Q: What does r²SCAN-D4//ωB97X-D3(BJ) give for the electron-attachment-induced cleavage of vapor-phase IrHCl₂ into neutral IrCl₂ and the atomic hydrogen anion (remark: not checked against measurements)?
A: The 0 K thermochemical threshold energy is 2.16 eV.

Task: estimate the rev-vdW-DF2//r²SCAN+rVV10 result for the reaction MoOF4 → MoOF3* + F* at a full inhibitor layer of acetic acid (bound by AcOH + NH2* → C2H3O2* + NH3; 4.3 per nm²), less one molecule per cell, on amorphous Si₃N₄ surface with 4.3 NH₂ nm⁻² and 4.3 NH nm⁻² (1.16 nm² supercell) (remark: not checked against measurements; its edge-sharing tetrahedra may be unusually reactive; one patch of a glass that a learned potential made; other bonds change too; the slab has a lower form).
Answer: final-state energy with products adsorbed, relative to reactants at infinite separation -1.28 eV

Task: estimate the r2SCAN meta-GGA result for a Ga atom (bonded to 4 O; 3.05 Å from the defect) at interstitial H (charge +1; as a hydroxyl; nearest metals In at 2.4 Å, In at 2.6 Å, Ga at 2.9 Å, Ga at 3.0 Å and Zn at 3.2 Å) in amorphous InGaZnO4 of low density (5.24 g/cm³) (remark: not checked against measurements; a learned potential made the glass; without the cell's charged background, about 0.2 eV higher per unit of positive charge; with the core hole its sign may differ).
Answer: Ga 1s BE shift (initial state only) vs. mean Ga BE of the defect-free film -0.07 eV and Ga 1s BE shift (initial state only, same atom, defective minus pristine) 0.11 eV

Task: estimate the r²SCAN-D4//ωB97X-D3(BJ) result for the gas-phase dissociative electron attachment e⁻ + Ni(acac)2 → Ni(acac) + acac⁻ (acac: acetylacetonato) (remark: not checked against measurements; a ground state's spin is unsure).
Answer: 0 K thermochemical threshold energy 1.40 eV

Q: What does CCSD(T)//ωB97X-D3(BJ) give for the gas-phase dipolar dissociation e⁻ + InBr₃(C₂H₄) → InBr₃⁻ + C₂H₄⁺ + e⁻ (remark: not checked against measurements)?
A: The 0 K thermochemical threshold energy is 8.54 eV.

Task: estimate the PBEsol (partly with r²SCAN force constants) + T-matrix and Boltzmann transport result for gold replacing aluminum in sapphire (alumina) (charge state -2, off-center Au, free-carrier scattering neglected, defect concentration 1×10²⁰ cm⁻³, directionally averaged) (remark: the same calculation in r2SCAN missed its lab check on dopants that give free carriers; the defect's scattering is probably a little low).
Answer: lattice thermal conductivity at 300 K with defect scattering from force-constant changes only 26.8 W/m-K

Q: What does scalar-relativistic r²SCAN give for a neutral K atom interacting with a neutral Ni atom in vacuum (energetically most favorable electronic state identified)?
A: The E_HOMO at R = 0.5 Å is -2.89 eV, the E_HOMO at R = 0.6 Å is -2.34 eV, the E_HOMO at R = 0.7 Å is -2.78 eV, the E_HOMO at R = 0.8 Å is -3.19 eV, the E_HOMO at R = 0.9 Å is -3.42 eV and the E_HOMO at R = 1 Å is -3.46 eV.

Q: What does B3LYP-D4/C-PCM give for the intermediate in the aqueous oxidation of the Si-Sn bond of SiH3-SnH3 (a cluster model of SiGeSn) by H2O2 (3 further explicit waters, etchant at 1 mol/L, multistep oxidation; at this point: with the bond broken and a new group on the center)?
A: The Si(central)–Sn(leaving) bond length is 6.703 Å, the Si–O bond distance (new bond) is 1.666 Å and the angle of the new bond relative to the bond to the leaving group is 11 deg.

Task: estimate the r2SCAN meta-GGA result for Cu at the Mo(110)/α-quartz SiO₂(0001) coincidence interface with O-terminated SiO₂ (1.19 nm² of interface per solute atom, surface cell ratio 17:6, relative rotation 4.7°, residual SiO₂ strain -0.9% / -4.3%) (remark: not checked against measurements; an idealized interface, with no sites tried inside the SiO2; the partner has distorted).
Answer: solute segregation energy to the lowest-energy site from a substitutional site in bulk Mo (negative if bound) -1.37 eV

Task: estimate the DFT (PBEsol) result for the A step (close-packed, with a square microfacet) on the (111) surface of Al (space group Fm-3m) (unreconstructed, one layer high, from the vicinal (223) surface with terraces 11.5 Å wide) (remark: the same calculation in r2SCAN+rVV10 missed its lab check; not converged with the slab's thickness or the k-mesh).
Answer: step energy per repeat unit along the edge 257 meV and ledge energy per unit length 90.5 meV/Å

Task: estimate the ωB97M-V/SMD//B3LYP-D4 result for the second intermediate in the aqueous cleavage of the Si-O bond of Si(OSi(OH)3)2F-OSi(OH)3 (a cluster model of SiO2) by acid hydrolysis with H3O⁺ (3 further explicit waters, etchant at 1 mol/L, associative path; at this point: adduct).
Answer: WBI of the Si–O bond to the leaving group 0.40, IAO atomic charge at the Si centre 1.97 e and net atomic charge of the leaving O from IAO population analysis -0.86 e

Task: estimate the ωB97M-V//ωB97X-D3(BJ) result for the gas-phase dissociative electron attachment e⁻ + SnH3(NMe2) → SnH2(NMe2)⁻ + H (remark: not checked against measurements).
Answer: 0 K thermochemical threshold energy 1.11 eV

Q: What does r²SCAN on r²SCAN+rVV10 geometries give for reacted 3-hexyne (turned into C7H13 (with CH3 from the slab, on Si)) on α-cristobalite SiO2(101) with 2.4 OSiMe3 and 2.4 OH per nm² (coverage 0.61 per nm²) (remark: one of several forms of this termination; other products may be lower)?
A: The vacuum-level shift upon adsorption (vs. the adsorbate-free surface) is -0.01 eV.

Task: estimate the rev-vdW-DF2 result for Rh(100) with one Rh atom 1.8 Å below the surface replaced by B (B shifts off the site during geometry optimization) (remark: this method missed its lab check on pure metals).
Answer: energy change on replacing one rhodium atom with boron drawn from gaseous BH₃ less 3/2 H₂, the removed atom going to solid rhodium -0.71 eV and E_seg (vs. equivalent site 3.7 Å deep, negative when this site is preferred) -0.92 eV

Task: estimate the PBE0-D3(BJ)//ωB97X-D3(BJ) result for the reaction BH₂(NH₃)(g) + e⁻ → BH(NH₃)⁻(g, weakly bound fragment complex) + H(g) (remark: not checked against measurements).
Answer: 0 K thermochemical threshold energy 4.44 eV

Task: estimate the transition-state theory on rev-vdW-DF2//r²SCAN+rVV10 result for the reaction C2H2(g) → C2H2* (addition to dangling bonds; one C atom bonds to each site) at the two atoms of one dimer (bare Ge and bare Ge) on otherwise hydrogen-terminated Ge(001) 2x1 surface (2.56 nm² surface cell) (remark: r2SCAN+rVV10 missed its lab check on barriers).
Answer: log10 r (r in s⁻¹ per free site), from the gas phase at 1 Torr and 300 °C 4.3, log10 r (r in s⁻¹ per free site), from the gas phase at 1 Torr and 400 °C 4.1, log10 r (r in s⁻¹ per free site), from the gas phase at 1 Torr and 500 °C 4.0, log10 of the rate constant in s⁻¹ from the adsorbed state at 300 °C 10.3, log10 of the rate constant in s⁻¹ from the adsorbed state at 400 °C 10.5 and log10 of the rate constant in s⁻¹ from the adsorbed state at 500 °C 10.7

Q: What does r²SCAN+rVV10 give for wurtzite-structure ZnO with 16.7% of its cation sites occupied by Ca (cell and ions relaxed to zero stress, single Zn₄₀Ca₈O₄₈ SQS cell)?
A: The average Born dynamical charge of Zn transverse to the c axis is 2.06 e, the mean BEC of Zn along c is 2.08 e, the average Born dynamical charge of Ca transverse to the c axis is 2.26 e, the mean BEC of Ca along c is 2.36 e, the average Born dynamical charge of O transverse to the c axis is -2.09 e and the mean BEC of O along c is -2.13 e.

Task: estimate the DFT-LDA result for wurtzite-structure Al₀.₇₅Sc₀.₂₅N with 2.08% of its cation sites occupied by B (cell and ions relaxed to zero stress, single Al₃₅Sc₁₂BN₄₈ SQS cell).
Answer: static dielectric constant in the c-plane, strain-clamped 9.56 and εzz (static, z ∥ c) at constant strain 12.81

Task: estimate the r²SCAN+rVV10 result for a free-standing (-111) film of 5 cation layers cut from monoclinic (P21/c) Hf0.5Zr0.5O2 (Hf and Zr in alternate planes, with 4 × (O replaced by NH) on each face per 44 Å² cell) (remark: not checked against measurements; sensitive to the arrangement of H; the k-mesh can miss a band edge).
Answer: ionization energy of the surface with the higher vacuum level 4.89 eV, E_vac − E_VBM at the surface with the lower E_vac 4.46 eV, electron affinity χ on the side with the higher vacuum level 1.30 eV, electron affinity relative to the lower of the film's two vacuum levels 0.87 eV and calculated band gap Eg (counting any surface states) 3.59 eV

Q: What does r²SCAN ΔSCF give for rhodium replacing hafnium in monoclinic hafnium oxide (charge -1, atom: Hf with 7 O at 2.06 to 2.24 Å, 3.8 Å from the defect) (remark: such values missed their lab check, which had only other elements; the frozen core may make Hf's shifts 10 to 20% too large)?
A: The ΔEB(Hf 4f) relative to the perfect crystal is -0.42 eV, the initial-state Hf 4f binding-energy shift with respect to the pristine crystal is -0.39 eV and the screening contribution to the Hf 4f binding-energy shift with respect to the pristine crystal is -0.03 eV.

Q: What does r2SCAN meta-GGA give for an O atom (bonded to 2 In and 1 Ga; 3.29 Å from the defect) at an O vacancy holding two H (charge +2; as one H on metal and a hydroxyl; the missing O was bonded to 2 In and 1 Ga; nearest metals Ga at 1.9 Å, In at 2.3 Å, In at 2.3 Å, Ga at 3.6 Å and In at 3.7 Å) in In-Ga-O in the amorphous phase (In:Ga at. ratio 1:1) (remark: such values missed their lab check; a learned potential made the glass)?
A: The ¹⁷O quadrupolar coupling constant C_Q is 3.85 MHz and the ηQ is 0.54.

Task: estimate the ωB97X-D3(BJ) result for gaseous MoF(OH) (name: fluoro(hydroxo)molybdenum).
Answer: Mo Hirshfeld charge 0.55 e, F Hirshfeld charge -0.32 e, net Hirshfeld charge of the hydroxide ligand -0.23 e, Mo Hirshfeld spin population 3.79, F Hirshfeld spin population 0.10 and Hirshfeld spin on the coordinated OH group 0.11

Task: estimate the TASK result for Cu3Au-type ZrIr₃ (remark: not checked against measurements).
Answer: ballistic conductance per unit area across the (001) plane 0.914 ×10¹⁵ S/m², ballistic conductance per unit area across the (110) plane 0.890 ×10¹⁵ S/m², ballistic conductance per unit area across the (111) plane 0.902 ×10¹⁵ S/m² and mean ballistic G/A, averaged over all planes 0.903 ×10¹⁵ S/m²

Q: What does rev-vdW-DF2 give for the fragmentation of surface-bound RuH₂(PF₃)₂ into surface-bound RuH₂(PF₃) and PF₃ on aluminum-terminated RuAl(100) with 7.4 predeposited aluminum atoms per square nanometer (surface cell area 1.07 nm²) (remark: this method puts whole depositions too far uphill)?
A: The energy of reaction with all species adsorbed separately is 0.21 eV.

Task: estimate the r²SCAN+rVV10 result for a shorted metal-ferroelectric-metal structure of Pca2_1 HfO₂(001) with Mo(110) as top and bottom electrodes (4 cation planes thick, bcc Mo strained to fit the film, abrupt single-domain model, polarization counted from cubic fluorite, at the interface that the polarization points toward) (remark: not checked against measurements).
Answer: interface distance d from the film's terminal cations to the electrode's first atomic layer 2.57 Å, buckling of the first electrode layer 0.39 Å, area-normalized Bader charge of the adjacent half-electrode -0.27 e/nm², Bader atomic charge averaged over the film's outermost O atoms -1.26 e and maximum O–cation rumpling at the film's termination (positive for O outward) 0.84 Å

Task: estimate the HSE06 on r²SCAN geometries result for a hydroxyl's O at an O vacancy holding two H (charge +2) in In-Ga-O in the amorphous phase (In:Ga at. ratio 3:1) (remark: such values missed their lab check; a learned potential made the glass; some sites include a lasting rearrangement of the glass).
Answer: absolute value of C_Q(¹⁷O), averaged over 4 sites 5.35 MHz, smallest absolute ¹⁷O quadrupole coupling constant C_Q among 4 sites 4.53 MHz, ¹⁷O C_Q magnitude (max of 4 sites) 6.21 MHz and standard deviation (1σ) of the magnitude of the ¹⁷O quadrupolar coupling constant C_Q over 4 sites 0.70 MHz

Task: estimate the r2SCAN meta-GGA result for a Ga atom (neighbours O at 1.85, 1.88 and 1.90 Å; nearest metal Ga at 2.97 Å; 1.68 Å from the defect) with the most spin in its sphere at an O vacancy (charge +1; the missing O was bonded to 3 Ga; nearest metals Ga at 1.7 Å, Ga at 1.8 Å, Ga at 2.3 Å, Ga at 3.4 Å and Ga at 3.4 Å) in Ga-Zn-O in the amorphous phase (Ga:Zn at. ratio 5:1) (remark: a learned potential made the glass; this form is never the stable one in HSE06).
Answer: s-orbital spin population in the atom's PAW sphere 0.107 electrons, spin-up minus spin-down p occupancy of the atom's PAW sphere 0.106 electrons and d contribution to the atomic spin moment inside the PAW sphere 0.011 electrons

Q: What does PBE0-D3(BJ)//ωB97X-D3(BJ) give for the electron-induced heterolytic cleavage NbOCl → NbO⁺ + Cl⁻ in the gas phase (remark: not checked against measurements)?
A: The 0 K thermochemical threshold energy is 8.16 eV.

Task: estimate the r²SCAN-D4//ωB97X-D3(BJ) result for the gas-phase dissociative electron attachment e⁻ + i-C3F7I → i-C3F7⁻ + I (parent molecule: heptafluoro-2-iodopropane) (remark: not checked against measurements).
Answer: 0 K thermochemical threshold energy -0.37 eV

Task: estimate the LAK on r²SCAN geometries result for an O atom (bonded to 2 In and 1 Zn; 2.36 Å from the defect) at an O vacancy (charge 0; the missing O was bonded to 3 In; nearest metals In at 1.3 Å, In at 2.2 Å, In at 3.0 Å, Zn at 3.3 Å and In at 3.3 Å) in amorphous indium gallium zinc oxide with an atomic ratio of In:Ga:Zn = 5:1:6 (remark: such values missed their lab check; a learned potential made the glass; includes a lasting rearrangement of the glass).
Answer: ¹⁷O quadrupolar coupling constant C_Q 4.51 MHz

Task: estimate the DFT (PBEsol) result for Nᵢ diffusion in MnP-type nickel monosilicide (space group #62) (path: the lowest for long-range travel along one line) (remark: not checked against measurements).
Answer: activation energy for migration 0.80 eV

Task: estimate the DD-RSH-CAM result for Si on N's site in YAl3N4 (space group Cm) (an ordered alloy, on the 2a site with 4 Al neighbours at a mean 2.02 Å) (remark: a lower state may be missing; an unsure finite-size correction; this method missed its lab check).
Answer: (+5/+4) thermodynamic transition level above the valence band edge 1.89 eV and (+5/+4) thermodynamic transition level below the conduction band edge 2.38 eV